## the reaction CCCC* → CCC* + C* on Si-terminated tetragonal MoSi2(112)
harmonic transition-state theory on rev-vdW-DF2 results
remark: this method missed its lab check on barriers; the surface itself rearranges
log10(k_rev/s⁻¹) at 300 °C, per site at unit coverages: 1.2

## AlH(CH3)F* → Al(CH3)F* + H* on Al/Ir-terminated IrAl(110)
harmonic transition-state theory on r2SCAN+rVV10//rev-vdW-DF2 results
remark: the same calculation in rev-vdW-DF2 missed its lab check on barriers; no saddle was found on the path
log10(k_rev/s⁻¹) at 300 °C, per site at unit coverages: 12.0
log10 of the fraction of gas-phase collisions with the surface that lead to reaction at 300 °C: 0.0

## the reaction Ru(EtCp)(dmpd)* + H* → Ru(EtCp)* + Hdmpd* on Ru(0001), Hdmpd: 2,4-dimethyl-1,3-pentadiene, dmpd: 2,4-dimethylpentadienyl
harmonic transition-state theory on rev-vdW-DF2 results
remark: this method missed its lab check on barriers; the path may rise further; only an estimate, as no saddle converged
log10(k_rev/s⁻¹) at 300 °C, per site at unit coverages: -15.9

## surface reaction between Zn(C2H5)2* and MoOF4* giving Zn(C2H5)2F* and MoOF3* on molybdenum (110)
harmonic transition-state theory on r2SCAN+rVV10//rev-vdW-DF2 results
remark: the same calculation in rev-vdW-DF2 missed its lab check on barriers; a bond is so stretched that an adsorbate may be little more than its pieces; the barrier may be too low, as DFT didn't follow the whole path
log10(k_rev/s⁻¹) at 300 °C, per site at unit coverages: 6.7

## reaction Cu(hfac)* + H* → Cu* + Hhfac* on Al-terminated θ-CuAl2(001), Hhfac: hexafluoroacetylacetone (enol), hfac: hexafluoroacetylacetonate
harmonic transition-state theory on r2SCAN+rVV10//rev-vdW-DF2 results
remark: the same calculation in rev-vdW-DF2 missed its lab check on barriers; the surface itself rearranges; a lower path, on which other bonds change too, may exist
log10(k_rev/s⁻¹) at 300 °C, per site at unit coverages: 3.0

## Ir(CH2CHCH2)(CO)3* + H* → Ir(CO)3* + CH3CHCH2* on Ir(211)
harmonic transition-state theory on RPBE//rev-vdW-DF2 results
remark: only an estimate, as no saddle converged
log10(k_rev/s⁻¹) at 300 °C, per site at unit coverages: -7.4

## formation of MoF3* and F* from MoF4* on the Mo/N-terminated β-Mo2N(001) slab
harmonic transition-state theory on r2SCAN+rVV10//rev-vdW-DF2 results
remark: the same calculation in rev-vdW-DF2 missed its lab check on barriers
log10(k_rev/s⁻¹) at 300 °C, per site at unit coverages: 7.6

## dissociation step SiHOCH(CH3)2(a) → CH3CH(CH3)O(a) + SiH(a) on the Si-terminated C49-TiSi2(021) slab (bulk cell with a < c < b)
harmonic transition-state theory on RPBE//rev-vdW-DF2 results
log10(k_rev/s⁻¹) at 300 °C, per site at unit coverages: 4.4

## surface reaction TiF4* + AlH2* ⟶ AlH2F* + TiF3* on the Al-terminated Al3Ti(110) slab
harmonic transition-state theory on r2SCAN+rVV10//rev-vdW-DF2 results
remark: the same calculation in rev-vdW-DF2 missed its lab check on barriers; may include the slab's own magnetism; the saddle has no imaginary mode on a rigid slab
log10(k_rev/s⁻¹) at 300 °C, per site at unit coverages: 10.4

## the reaction Ta(CH3)3Cl2* + AlI3* → Ta(CH3)3Cl* + AlClI3* on Al-terminated Al3Ta(110)
harmonic transition-state theory on r2SCAN+rVV10//rev-vdW-DF2 results
remark: the same calculation in rev-vdW-DF2 missed its lab check on barriers; a bond is so stretched that an adsorbate may be little more than its pieces; no saddle was found on the path; further bonds break past the saddle
log10(k_rev/s⁻¹) at 300 °C, per site at unit coverages: 1.4

## reaction Ti(CH3CH(CH3)O)4(NH3)* → Ti(CH3CH(CH3)O)3(NH3)* + CH3CH(CH3)O* on N/Ti-terminated TiN(100)
harmonic transition-state theory on optB88-vdW//rev-vdW-DF2 results
remark: the same calculation in rev-vdW-DF2 missed its lab check on barriers; a lower minimum than the products' lies just after the saddle
log10(k_rev/s⁻¹) at 300 °C, per site at unit coverages: 8.8

## bond scission of adsorbed CH2OH that gives CH2* and OH* on the Si-terminated (10-12) surface of TaSi2
harmonic transition-state theory on RPBE//rev-vdW-DF2 results
remark: the surface itself rearranges
log10(k_rev/s⁻¹) at 300 °C, per site at unit coverages: -3.5

## hfac* + HCOOH* → Hhfac* + HCOO* on Rh(111), Hhfac: hexafluoroacetylacetone (enol), hfac: hexafluoroacetylacetonate
harmonic transition-state theory on optB88-vdW//rev-vdW-DF2 results
remark: the same calculation in rev-vdW-DF2 missed its lab check on barriers
log10(k_rev/s⁻¹) at 300 °C, per site at unit coverages: 9.5